We ran r²SCAN+rVV10 on RbZnO in Immm and found that its bulk modulus is 31 GPa.

When La₃ScMg₄ in P4/mmm is calculated with DFT (r2SCAN), the bulk modulus is 35 GPa.

We ran DFT (r2SCAN) on Ca₂Pd₄CuGa₃ in P4̄m2 and found that its bulk modulus is 98 GPa.

We ran DFT (r2SCAN) on V6Zn in R-3 and found that its bulk modulus is 139 GPa.

We ran r²SCAN+rVV10 on MgZrSe₃ in P2₁/m and found that its bulk modulus is 49 GPa.

We ran DFT (r2SCAN) on RbPd₂F₅ in Imma and found that its bulk modulus is 38 GPa.

We ran DFT (r2SCAN) on Sr₂IrPt₃Ge₄ in P4̄m2 and found that its bulk modulus is 117 GPa.

We ran DFT (r2SCAN) on Sr₂AgGa₃Al₄ in P4̄m2 and found that its bulk modulus is 62 GPa.

When InRh₄S₈ in F4̄3m is calculated with DFT (r2SCAN), the bulk modulus is 78 GPa.

When La₂Ni₃CuP₄ in P4̄m2 is calculated with DFT (r2SCAN), the bulk modulus is 131 GPa.

When SrCoF₅ in C2/c is calculated with r²SCAN+U, the bulk modulus is 64 GPa.

We ran DFT (r2SCAN) on YWN₃ in P2₁/m and found that its bulk modulus is 103 GPa.

We ran DFT (r2SCAN) on MgHf2Pt9 in P4/mmm and found that its bulk modulus is 233 GPa.

We ran DFT (r2SCAN) on CuInZrS₃ in P2₁/m and found that its bulk modulus is 40 GPa.

We ran DFT (r2SCAN) on HoPdTl in P6̄2m and found that its bulk modulus is 95 GPa.

When La₆As₃P₂S in C2/m is calculated with r²SCAN+rVV10, the bulk modulus is 77 GPa.